a freestanding HfO2 membrane with (001) faces and 6 cation layers, derived from the polar oIII polymorph (Pca2_1) (polar axis c, 1×2 cell, with 2 × (OH⁻ added on the positive face and H⁺ added on the negative face), doped with 2 N for O and 1 O vacancy per 52 Å² cell, dopants in the outermost cation layer at the polarization's positive face) was studied in r2SCAN+rVV10 (remark: not checked against measurements; includes a lasting rearrangement of the host; sensitive to the arrangement of H; the k-mesh can miss a band edge), where its ionization energy I at the face with positive polarization charge equals 6.82 eV, its ionization energy of the negative polar surface equals 5.58 eV, its E_vac − E_CBM at the positive polar face equals 2.89 eV, its electron affinity E_vac − E_C on the side with negative bound polarization charge equals 1.65 eV and its calculated VBM–CBM gap (counting any surface states) equals 3.9 eV.

Within r2SCAN+rVV10, an unsupported 8-cation-layer Hf0.5Zr0.5O2 (-111) slab cleaved from the monoclinic P21/c phase (alternately stacked Hf and Zr planes, 2 F replacing one O at a coverage of 4 substitution(s) per 44 Å² cell on each face) (remark: not checked against measurements; the k-mesh can miss a band edge) is found to have a mean ionization potential (IP) of the top and bottom surfaces of 9.61 eV and an electron affinity referenced to the mean vacuum level of the two surfaces of 5.30 eV.